{"compound": "In₂Bi₂As₃Br₃", "space_group": "Cm", "method": "PET-OMAD-S+D3(BJ) (machine-learned potential)", "remark": "without LO-TO splitting", "ω_max(Γ) [cm⁻¹]": 210}
{"compound": "MoN (molybdenum mononitride)", "space_group": "P6₃/mmc", "system": "neutral v_{Mo} (site 2 of 2), 32-atom supercell", "method": "DFT (PBEsol)", "density of states within about 0.4 eV of the Fermi energy [states/eV per atom]": 0.401}